Simulation summary

compound & symmetry & method & calculated least direct gap [eV] \\
\hline
Rb2Pd3S4 & Fmmm, no. 69 & HSE06 & 2.28 \\
HgMnTeO6 & P312, no. 149 & r2SCAN+U & 2.28 \\
Na6Mn5S8 & C2, no. 5 & r2SCAN & 2.38 \\
EuP2N4 & Ama2 & PBE & 0.97 \\
BaPd3As2Te2 & R-3m & HSE06 & 0.32 \\
Cs3As5O9 & P31m, no. 157 & HSE06 & 4.53 \\
CsRbS2 & Imm2 & HSE06 & 2.97 \\
K2NiSb2 & Cmcm, no. 63 & HSE06 & 1.21 \\